Calculated properties

Co (Fm3̄m), migration of the He interstitial, FM, p_He = 1 bar, assuming the solution stays dilute and no compound forms; PBEsol + harmonic transition-state theory on rescaled RPBE geometries and vibrations (remark: not checked against measurements); base-10 logarithm of the permeability in atoms per meter per second at 100 °C -46.9; base-10 logarithm of the permeability in atoms per meter per second at 400 °C -18.5; base-10 logarithm of the permeability in atoms per meter per second at 800 °C -5.3
AlTi₂N (P6₃/mmc), migration of the Cl interstitial, in the (001) plane, along the fastest direction, HCl and H₂ at 1 bar each, hypothetical dilute solid solution with no compound phases; PBEsol + harmonic transition-state theory on rescaled r2SCAN geometries and vibrations (remark: not checked against measurements; one saddle of the network is mostly a move of host atoms, with an assumed prefactor); base-10 logarithm of the permeability in atoms per meter per second at 100 °C -38.0; base-10 logarithm of the permeability in atoms per meter per second at 400 °C -13.5; base-10 logarithm of the permeability in atoms per meter per second at 800 °C -2.1